Simulation summary

Compound & System & Functional & Remark & Result \\
\hline
hafnon (hafnium orthosilicate) & substitutional aluminum impurity at the silicon site, charge 0, spin 1/2, about Cs symmetry, nucleus: Si with 4 O at 1.62 to 1.63 Å, 3.29 Å from the atom with the most spin & r2SCAN on HSE06 geometries & a lower, rearranged state exists & local spin population from Voronoi analysis -0.001 electrons \\
gaseous FeO & name: iron monoxide & B2GP-PLYP-D3(BJ)//ωB97X-D3(BJ) & not checked against measurements; spin-contaminated & vertical detachment energy of the anion 1.99 eV \\